Q: What does MACE-MPA-0 (machine-learned potential) give for Sc3PdGe3 in C2/m (remark: without LO-TO splitting)?
A: The highest zone-center phonon is 250 cm⁻¹.

Q: What does PBEsol give for Ga4AlP4Sb in Cm (remark: without LO-TO splitting)?
A: The highest zone-center phonon is 435 cm⁻¹.

Q: What does BEEF-vdW give for WNi2 in P6/mmm (remark: without LO-TO splitting)?
A: The highest zone-center phonon is 311 cm⁻¹.

Task: estimate the PBEsol result for InAlS2 in C2 (remark: without LO-TO splitting).
Answer: highest zone-center phonon 502 cm⁻¹